Calculated properties

WBr adsorbed on the W(110) surface by rev-vdW-DF2 (remark: some starts fell apart, so it may be short-lived) -> shortest bond from adsorbate W to surface W 2.51 Å, W-Br bond length within the adsorbate 2.44 Å